DFT results

formula	system	method	remark	result
chlorinated m-HfO2(-111) with 2.3 singly coordinated and 6.9 bridging Cl per nm²	recoil ejection of O from the surface, one trajectory, O atom with 3 O-Hf bonds to the surface, 2.20 Å down from the highest atom, given 11.75 eV at 25° from the outward surface normal, random unshadowed azimuth, cell area 1.31 nm², T = 0 K	r2SCAN molecular dynamics	-	gain in potential energy (at 70.94 fs) 10.19 eV; gain in potential energy (at 87.39 fs) 10.24 eV; gain in potential energy (at 104.11 fs) 10.25 eV
bare NiSi(010), in the setting Pnma, whose b is the shortest axis	recoil ejection of Si from the surface, kick 25° from the outward normal at a random open azimuth to the Si atom, which has 4 Si-Ni and 1 Si-Si bonds to the surface and lies 0.01 Å below the highest atom, 1.13 nm² cell at 0 K, one trajectory after a recoil of 9.137 eV	r2SCAN molecular dynamics	-	gain in potential energy (at 71.06 fs) 5.39 eV; gain in potential energy (at 90.51 fs) 5.83 eV; gain in potential energy (at 113 fs) 6.03 eV
uncovered Mo(110) substrate	one impact of a neutral 50 eV Ar atom, impact at 75° to the surface normal on a slab at 0 K, incoming line at perpendicular distances of 1.83 and 1.43 Å from two uppermost Mo atoms, depth positive below the highest host atom and negative above	r2SCAN molecular dynamics	one trajectory, not a mean	gain in potential energy (at 26 fs) 0.01 eV; gain in potential energy (at 30.2 fs) 0.10 eV; gain in potential energy (at 63.9 fs) 2.34 eV; gain in potential energy (at 76.9 fs) 3.68 eV; gain in potential energy (at 89.9 fs) 1.92 eV; gain in potential energy (at 119.9 fs) 0.90 eV
SiO2 α-quartz (0001) with 9.7 geminal Si–OH per nm², following replacement of 9.7 OH per nm² with Cl	one impact of a neutral 25 eV Ar atom, θ = 0° from the surface normal, impact parameter b = 1.93 Å (Cl, height 0.7 Å) and 0.54 Å (O, depth 1.4 Å), T_slab = 0 K, depth = 0 at the topmost host atom, negative above	r2SCAN molecular dynamics	the total energy wasn't well conserved; one trajectory, not a mean	gain in potential energy (at 39.6 fs) 10.77 eV; gain in potential energy (at 116.7 fs) 12.66 eV; gain in potential energy (at 228.9 fs) 10.41 eV; gain in potential energy (at 354.8 fs) 9.36 eV; gain in potential energy (at 518.5 fs) 6.27 eV
clean AlN(10-10)	recoil ejection of Al from the surface, one trajectory, Al atom with 3 Al-N bonds to the surface, 0.21 Å down from the highest atom, given 22.91 eV at 50° from the outward surface normal, random unshadowed azimuth, cell area 0.93 nm², T = 0 K	r2SCAN molecular dynamics	-	gain in potential energy (at 6.52 fs) 3.23 eV; gain in potential energy (at 12.84 fs) 5.26 eV; gain in potential energy (at 19.57 fs) 6.82 eV; gain in potential energy (at 27.65 fs) 8.31 eV; gain in potential energy (at 36.16 fs) 9.53 eV; gain in potential energy (at 46.05 fs) 10.67 eV
monolayer hexagonal BN (h-BN), freestanding	one impact of a neutral 50 eV Ar atom, incident at 75° from the normal, on a line that passes 1.94 Å from N at the top and 1.56 Å from B at the top, slab at 0 K, depths below the host's highest atom, negative above it	r2SCAN molecular dynamics	one trajectory, not a mean	gain in potential energy (at 158.3 fs) 2.09 eV
clean TiN(100)	one impact of a neutral 35 eV Ar atom, at normal incidence, aiming point 0.1 Å from the center of the largest gap between surface atoms, line of incidence 1.40 and 1.58 Å from two surface N atoms, substrate at 0 K, depths relative to the highest substrate atom, positive into the substrate	r2SCAN molecular dynamics	one trajectory, not a mean	gain in potential energy (at 1 fs) -0.03 eV; gain in potential energy (at 6 fs) -0.03 eV; gain in potential energy (at 11 fs) 0.25 eV; gain in potential energy (at 16.1 fs) 2.02 eV; gain in potential energy (at 21.4 fs) 8.48 eV; gain in potential energy (at 26.5 fs) 16.80 eV
clean MgO(100)	one impact of a neutral 50 eV Ar atom, incidence 0° from the normal, target 0.1 Å from the outermost atom, O, straight path 0.09 Å from O at the top and 0.10 Å from Mg located 2.1 Å below the top, T_slab = 0 K, depth counted down from the host's highest atom, negative above	r2SCAN molecular dynamics	one trajectory, not a mean	gain in potential energy (at 50.7 fs) 29.94 eV; gain in potential energy (at 110.6 fs) 26.54 eV; gain in potential energy (at 141.2 fs) 23.42 eV; gain in potential energy (at 168.6 fs) 21.41 eV; gain in potential energy (at 196.1 fs) 13.44 eV; gain in potential energy (at 237.7 fs) 18.04 eV
bare W(110)	one impact of a neutral 5 eV F atom, incident along the normal, on a line that passes 0.87 Å from W at the top and 0.84 Å from W 2.1 Å below the top, slab at 0 K, depths below the host's highest atom, negative above it	r2SCAN molecular dynamics	one trajectory, not a mean	gain in potential energy (at 39 fs) -4.65 eV; gain in potential energy (at 46 fs) -4.39 eV; gain in potential energy (at 75.8 fs) -2.35 eV; gain in potential energy (at 106.2 fs) -3.20 eV; gain in potential energy (at 138.7 fs) -2.50 eV; gain in potential energy (at 177.8 fs) 0.51 eV
(2×1)-reconstructed Si(100) surface with one H per dimer atom, to which 3.4 HF per nm² are then added	recoil ejection of F from the surface, outermost F atom with 1 F-Si bond to the surface, 5.929 eV recoil along the outward surface normal, 1.18 nm² cell, 0 K, single trajectory	r2SCAN molecular dynamics	may be off, as the trajectory didn't conserve energy well	gain in potential energy (at 7.23 fs) 1.32 eV; gain in potential energy (at 15.85 fs) 2.77 eV; gain in potential energy (at 29.35 fs) 3.63 eV; gain in potential energy (at 113.35 fs) 4.56 eV
monoclinic ZrO2(001) fluorinated with 7.5 bridging F/nm²	recoil ejection of ZrF2 from the surface, single trajectory, E_recoil = 13.88 eV, ZrF2 with its bridging ligands kicked collectively along the outward normal, 4 Zr–O + 2 F–Zr bonds to the surface, Zr depth 1.14 Å below the top atom, cell area 1.07 nm², 0 K	r2SCAN molecular dynamics	-	gain in potential energy (at 13.13 fs) 2.15 eV; gain in potential energy (at 24.28 fs) 3.86 eV; gain in potential energy (at 39.28 fs) 5.85 eV; gain in potential energy (at 56.26 fs) 7.71 eV; gain in potential energy (at 76.46 fs) 9.04 eV; gain in potential energy (at 102.79 fs) 8.74 eV
GaN(0001) terminated by NH2 on 75 % and NH3 on 25 % of the top-layer Ga atoms	recoil ejection of NH3 from the surface, 2.521 eV of recoil energy imparted along the outward normal to the entire NH3 moiety, attached via 1 N–Ga bond with its N lying 0.55 Å beneath the topmost atom, 1.05 nm² simulation cell, 0 K, single run	r2SCAN molecular dynamics	may be off, as the trajectory didn't conserve energy well	gain in potential energy (at 134.8 fs) 2.06 eV
monolayer of MoS2, then modified (S replaced by 2 O: 2.9 per nm²)	recoil ejection of S from the surface, kick along the outward normal to the S atom, which has 4 S-Mo bonds to the surface and lies 2.17 Å below the highest atom, 1.40 nm² cell at 0 K, one trajectory after a recoil of 7.75 eV	r2SCAN molecular dynamics	-	gain in potential energy (at 106.12 fs) 6.45 eV; gain in potential energy (at 130.12 fs) 6.40 eV; gain in potential energy (at 151.12 fs) 6.01 eV; gain in potential energy (at 172.12 fs) 5.86 eV
initially adsorbate-free Al(110) slab with F added at an areal density of 4.4 nm⁻²	recoil ejection of F from the surface, outermost F atom with 1 F-Al bond to the surface, 8.506 eV recoil along the outward surface normal, 0.90 nm² cell, 0 K, single trajectory	r2SCAN molecular dynamics	-	gain in potential energy (at 6.01 fs) 1.65 eV; gain in potential energy (at 13.02 fs) 3.55 eV; gain in potential energy (at 20.02 fs) 4.75 eV; gain in potential energy (at 30.24 fs) 5.76 eV; gain in potential energy (at 42.34 fs) 6.39 eV; gain in potential energy (at 55.81 fs) 6.53 eV
initially bare wurtzite ZnO(10-10), then modified (O replaced by 2 Cl: 1.5 per nm²)	recoil ejection of ZnCl from the surface, kick along the outward normal to the group ZnCl as a whole with ligands that it shared with its neighbours, which has 2 Zn-O, 1 Zn-Cl and 2 Cl-Zn bonds to the surface and whose Zn lies 2.85 Å below the highest atom, 1.34 nm² cell at 0 K, one trajectory after a recoil of 6.541 eV	r2SCAN molecular dynamics	-	gain in potential energy (at 165.17 fs) 4.35 eV; gain in potential energy (at 207.17 fs) 4.63 eV; gain in potential energy (at 264.17 fs) 4.52 eV
Cl-terminated Si0.5Ge0.5(100)-(2×1) (one Cl per dimer atom)	one impact of a neutral 50 eV Ar atom, θ = 0° from the surface normal, impact parameter b = 1.58 Å (Cl, height 1.9 Å) and 1.82 Å (Si, depth 2.5 Å), T_slab = 0 K, depth = 0 at the topmost host atom, negative above	r2SCAN molecular dynamics	one trajectory, not a mean	gain in potential energy (at 27.4 fs) 5.51 eV; gain in potential energy (at 32.1 fs) 2.90 eV; gain in potential energy (at 61.1 fs) 28.06 eV; gain in potential energy (at 168.6 fs) 33.26 eV; gain in potential energy (at 336.6 fs) 27.18 eV; gain in potential energy (at 543.6 fs) 23.24 eV
rearranged configuration of F- and NH-bearing amorphous Si3N4	one impact of a neutral 25 eV H atom, normal incidence, impact parameter 1.77 Å to H (0.7 Å above the top) and 1.30 Å to N (at the top), slab at 0 K, depths below the host's highest atom, negative above it	r2SCAN molecular dynamics	the total energy wasn't well conserved; one trajectory, not a mean; a learned potential made the glass	gain in potential energy (at 0.1 fs) -0.02 eV; gain in potential energy (at 1 fs) -0.02 eV; gain in potential energy (at 2 fs) 0.06 eV; gain in potential energy (at 2.9 fs) 0.47 eV; gain in potential energy (at 3.8 fs) 1.53 eV; gain in potential energy (at 4.8 fs) 4.51 eV
OH-bearing amorphous Al2O3 in reconstructed form, with HF added at 0.9 per nm²	recoil ejection of AlF(OH) from the surface, one run with AlF(OH) recoiling as a unit at an initial 16.22 eV along the outward normal, bound to the surface by 2 Al–O bonds, its Al starting 2.05 Å below the uppermost atom, 1.11 nm² supercell at 0 K	r2SCAN molecular dynamics	a learned potential made the glass	gain in potential energy (at 68.78 fs) 10.13 eV; gain in potential energy (at 85.72 fs) 11.11 eV; gain in potential energy (at 103.72 fs) 11.27 eV
reconstructed adsorbate-free β-Ga2O3(010)	recoil ejection of Ga from the surface, one trajectory, Ga atom with 4 Ga-O bonds to the surface, 0.29 Å down from the highest atom, given 15.52 eV at 25° from the outward surface normal, random unshadowed azimuth, cell area 1.37 nm², T = 0 K	r2SCAN molecular dynamics	-	gain in potential energy (at 9.76 fs) 2.06 eV; gain in potential energy (at 19.12 fs) 4.53 eV; gain in potential energy (at 29.64 fs) 6.14 eV; gain in potential energy (at 41.08 fs) 7.21 eV; gain in potential energy (at 55.33 fs) 8.05 eV; gain in potential energy (at 68.4 fs) 8.62 eV
amorphous InGaZnO4 with 2 F substituted for each O at 7.7 per nm², from the bare surface	recoil ejection of In from the surface, outward normal kick of 8.822 eV, In site with 2 In-O and 4 In-F bonds to the surface, 1.78 Å down from the uppermost atom, 1.16 nm² surface cell at 0 K, one trajectory	r2SCAN molecular dynamics	may be off, as the trajectory didn't conserve energy well; a learned potential made the glass	gain in potential energy (at 14.87 fs) 1.18 eV; gain in potential energy (at 31.3 fs) 2.41 eV; gain in potential energy (at 49.3 fs) 4.20 eV; gain in potential energy (at 70.3 fs) 4.65 eV; gain in potential energy (at 106.3 fs) 5.96 eV; gain in potential energy (at 166.31 fs) 6.54 eV
uncovered Nb(100) substrate	recoil ejection of Nb from the surface, 0.87 nm² cell at 0 K, one run after an energy transfer of 7.7 eV knocks the outermost Nb outward along the normal, initially 9 Nb–Nb bonds to the surface	r2SCAN molecular dynamics	-	gain in potential energy (at 142.44 fs) 6.46 eV; gain in potential energy (at 178.44 fs) 6.54 eV; gain in potential energy (at 226.44 fs) 6.92 eV
uncovered Ru(0001) substrate	one impact of a neutral 15 eV Ar atom, target at 0 K, bombarded at normal incidence, line of incidence 0.77 Å from Ru in the surface plane and 1.30 Å from Ru 2.0 Å beneath it, depth zero at the highest host atom, negative on the vacuum side	r2SCAN molecular dynamics	one trajectory, not a mean	gain in potential energy (at 64.8 fs) 5.55 eV; gain in potential energy (at 76.3 fs) 4.49 eV; gain in potential energy (at 87.5 fs) 5.09 eV; gain in potential energy (at 109.7 fs) 5.49 eV; gain in potential energy (at 120.8 fs) 5.37 eV; gain in potential energy (at 162.4 fs) 3.27 eV
free sheet of graphene	one impact of a neutral 50 eV Ar atom, incident along the normal, on a line that passes 0.76 Å from C at the top and 0.86 Å from C at the top, slab at 0 K, depths below the host's highest atom, negative above it	r2SCAN molecular dynamics	one trajectory, not a mean	gain in potential energy (at 29.4 fs) 24.90 eV; gain in potential energy (at 43.2 fs) 30.80 eV; gain in potential energy (at 73.1 fs) 32.71 eV; gain in potential energy (at 101.5 fs) 29.15 eV; gain in potential energy (at 133.1 fs) 24.88 eV; gain in potential energy (at 153.3 fs) 22.43 eV